{"formula": "a single Ir adatom at a close-packed step of Ni(100)", "xc": "r²SCAN+rVV10", "remark": "this method missed its lab check on metal adatoms; the adatom is metastable, as it's lower once it enters or rearranges the surface", "adatom binding energy at the foot of the step, relative to the free atom (negative if bound) [eV]": -6.595}
{"formula": "Ir/Zr(0001) (single adatom, B step, triangular microfacet)", "xc": "r²SCAN+rVV10", "remark": "this method missed its lab check on metal adatoms; the slab's magnetism may be an artefact", "adatom binding energy at the foot of the step, relative to the free atom (negative if bound) [eV]": -8.939}
{"formula": "single Al atom adsorbed at a close-packed step of Rh(100)", "xc": "PBEsol", "remark": "the same calculation in r2SCAN+rVV10 missed its lab check on metal adatoms", "adatom binding energy at the foot of the step, relative to the free atom (negative if bound) [eV]": -5.977}
{"formula": "Ti/Pt(111) (single adatom, B step, triangular microfacet)", "xc": "r²SCAN+rVV10", "remark": "this method missed its lab check on metal adatoms; the adatom is metastable, as it's lower once it enters or rearranges the surface; the slab's magnetism may be an artefact", "adatom binding energy at the foot of the step, relative to the free atom (negative if bound) [eV]": -7.354}
{"formula": "single Rh atom adsorbed at a close-packed step of V(110)", "xc": "r²SCAN+rVV10", "remark": "this method missed its lab check on metal adatoms; the adatom is metastable, as it's lower once it enters or rearranges the surface", "adatom binding energy at the foot of the step, relative to the free atom (negative if bound) [eV]": -6.832}
{"formula": "a single Ag adatom at an A step (with a square microfacet) of Ru(0001)", "xc": "r²SCAN+rVV10", "remark": "this method missed its lab check on metal adatoms; the slab's magnetism may be an artefact", "adatom binding energy at the foot of the step, relative to the free atom (negative if bound) [eV]": -3.593}
{"formula": "a single Rh adatom at a B step (with a triangular microfacet) of Au(111)", "xc": "r²SCAN+rVV10", "remark": "this method missed its lab check on metal adatoms; the adatom is metastable, as it's lower once it enters or rearranges the surface; functionals disagree on its spin", "adatom binding energy at the foot of the step, relative to the free atom (negative if bound) [eV]": -4.036}
{"formula": "single Sb atom adsorbed at a close-packed step of Al(100)", "xc": "PBEsol", "remark": "not checked against measurements", "adatom binding energy at the foot of the step, relative to the free atom (negative if bound) [eV]": -3.902}
{"formula": "isolated Sb adatom at the A step of stepped Pd(111) (square microfacet)", "xc": "PBEsol", "remark": "not checked against measurements", "adatom binding energy at the foot of the step, relative to the free atom (negative if bound) [eV]": -5.923}
{"formula": "single Ni atom adsorbed at a close-packed step of Ag(100)", "xc": "r²SCAN+rVV10", "remark": "this method missed its lab check on metal adatoms; the adatom is metastable, as it's lower once it enters or rearranges the surface; functionals disagree on its spin", "adatom binding energy at the foot of the step, relative to the free atom (negative if bound) [eV]": -3.281}
{"formula": "a single Pt adatom at a B step (with a triangular microfacet) of Ti(0001)", "xc": "r²SCAN+rVV10", "remark": "this method missed its lab check on metal adatoms", "adatom binding energy at the foot of the step, relative to the free atom (negative if bound) [eV]": -7.913}
{"formula": "a single Mg adatom at a B step (with a triangular microfacet) of Hf(0001)", "xc": "PBEsol", "remark": "the same calculation in r2SCAN+rVV10 missed its lab check on metal adatoms", "adatom binding energy at the foot of the step, relative to the free atom (negative if bound) [eV]": -2.321}